1. tetragonal ordered Mg0.25Hg0.25Zn0.5S (I-42m), Cu on the Hg site (Cu_Hg), 1 in 4: EV93 (remark: doubtful) cell spin magnetic moment 0.425 μ_B, largest local magnetic moment (spin contribution) 0.190 μ_B
2. monoclinic BaN6 (P2_1/m), (010) slab, 10.8 Å film: DFT (PBEsol) surface energy per unit area 0.3 J m⁻²
3. tetragonal FePt4Pd (P4/mmm), (101) slab, 10.6 Å film: DFT (PBEsol) magnetic moment per atom 0.6 μB/atom
4. RuAuZn2 (P4/mmm): HSE06 hybrid DFT near-Fermi-level density of states (DOS, window half-width ≈ 0.4 eV) 0.275 states/eV per atom
5. beta-RuP4: r2SCAN meta-GGA E_form -0.5 eV atom⁻¹
6. rhombohedral Ag2CuAl2 (R-3m), (0001) slab, 10.7 Å film: HSE06 hybrid DFT (remark: doubtful) near-Fermi-level density of states (DOS, window half-width ≈ 0.2 eV) 0.288 states/eV per atom
7. ZrVN2 (P3m1), Nb substituting for Zr (site 1 of 3), 16.7% Nb: LDA (VWN) near-Fermi-level density of states (DOS, window half-width ≈ 0.4 eV) 0.625 states/eV per atom
8. FeB-type ZrGe, As on the Ge site (As_Ge), 1 in 16: PET-OMat-S (machine-learned potential) ΔE_sub 0.0 eV
9. trigonal LaYCu2O4 (P-3m1), (11-20) slab, 3.7 Å film: r2SCAN meta-GGA surface energy per unit area 0.7 J m⁻²
10. Cr4Al (I4/m), (110) surface, 18.1 Å film: DFT-LDA near-Fermi-level density of states (DOS, window half-width ≈ 0.2 eV) 0.667 states/eV per atom
11. tetragonal Sn3Pb5S2Se4Te2 (I4/mmm): PET-MAD-S 1.6 (machine-learned potential) E_form -0.5 eV atom⁻¹
12. SnAl2O4 (Ama2): DD-PBE0 calculated largest energy gap near the Fermi level 5.672 eV, calculated energy gap between occupied and unoccupied states 5.672 eV
13. tetragonal Pt2Ni (I4/mmm): r²SCAN+SOC near-Fermi-level density of states (DOS, window half-width ≈ 0.2 eV) 0.836 states/eV per atom, largest local magnetic moment (spin contribution) 1.002 μ_B, magnitude of the largest atomic orbital magnetic moment 0.078 μ_B
14. orthorhombic Mg8AuAl2 (Immm): r²SCAN+SOC near-Fermi-level density of states (DOS, window half-width ≈ 0.4 eV) 0.318 states/eV per atom
15. orthorhombic WTiMo2Se8 (Imm2): optB88-vdW near-Fermi-level density of states (DOS, window half-width ≈ 0.4 eV) 0.333 states/eV per atom
16. trigonal TlIrCrO6 (P312), neutral interstitial F atom (F_i), 27-atom cell, from the pure elements: r²SCAN-L (remark: doubtful: it includes the strain energy of another functional's geometry) defect formation energy 0.6 eV
17. cubic Pd6Zn2B (Fm-3m): HSE06 hybrid DFT near-Fermi-level density of states (DOS, window half-width ≈ 0.2 eV) 0.219 states/eV per atom
18. orthorhombic Al2O3 (Cmc2_1), (100) slab, 19.4 Å film: optB88-vdW (remark: doubtful: it includes the strain energy of another functional's geometry) surface energy per unit area 2.3 J m⁻²; vs measured: Al2O3 (phase not stated): mean surface energy 0.905 J/m² (polycrystal)
19. tetragonal TiRh2Si (I4/mmm), (100) slab, 5.9 Å film: r2SCAN meta-GGA near-Fermi-level density of states (DOS, window half-width ≈ 0.2 eV) 0.561 states/eV per atom
20. orthorhombic AgNi2GaF8 (Cmmm): DFT-LDA largest local magnetic moment (spin contribution) 1.622 μ_B
21. Ti3Ta2NbRu6 (I4mm), neutral Ru-on-Ti antisite (site 3 of 3), 24-atom cell, from the pure elements: DFT (PBEsol) defect formation energy 1.6 eV
22. monoclinic InGa6P4As3 (Cm), neutral As monovacancy (V_As) (site 3 of 3), 42-atom cell: N12 (remark: doubtful) cell spin magnetic moment 0.498 μ_B, largest local magnetic moment (spin contribution) 0.059 μ_B
23. 3C-BaOsO3: rMS-RPBEl near-Fermi-level density of states (DOS, window half-width ≈ 0.4 eV) 0.569 states/eV per atom, spin polarisation in the vicinity of the Fermi level -5.30 %, largest local magnetic moment (spin contribution) 0.733 μ_B
24. triclinic Ga6AlAs4Sb3 (P1): M06-SX calculated largest energy gap near the Fermi level 1.176 eV, calculated energy gap between occupied and unoccupied states 1.176 eV
25. tetragonal Sr2SnGe2 (P4/mbm), neutral interstitial Sr (Sr_i), 30-atom cell: HISS (remark: doubtful: the cell's symmetry or starting geometry may have kept it from a lower structure) near-Fermi-level density of states (DOS, window half-width ≈ 0.4 eV) 0.305 states/eV per atom
26. cubic TaRu3B (Pm-3m): r²SCAN+SOC near-Fermi-level density of states (DOS, window half-width ≈ 0.4 eV) 0.286 states/eV per atom
27. hexagonal Sc6IrAs2 (P-62m): BEEF-vdW near-Fermi-level density of states (DOS, window half-width ≈ 0.2 eV) 1.284 states/eV per atom
28. NiO2, 2D sheet: HSE06 hybrid DFT conduction band minimum below the vacuum level 6.6 eV
29. tetragonal MgTa4Rh5 (P4/mmm), (101) slab, 11.4 Å film: DFT (PBEsol) surface energy per unit area 2.7 J m⁻²
30. monoclinic ordered Sn0.2Si0.8C (Cm), N on the C site (N_C) (site 2 of 5), 1 in 15: DFT-LDA (remark: doubtful: it includes the strain energy of another functional's geometry) ΔE_sub -1.1 eV
31. orthorhombic MoP2 (Cmc2_1), N on the P site (N_P) (5-fold site), 1 in 24: HSE06 hybrid DFT (remark: doubtful: it includes the strain energy of another functional's geometry) ΔE_sub 2.4 eV
32. Au3Ag4, (001) surface slab, about 12 Å thick, with Cd for the outermost Ag: DFT (PBEsol) near-Fermi-level density of states (DOS, window half-width ≈ 0.2 eV) 0.291 states/eV per atom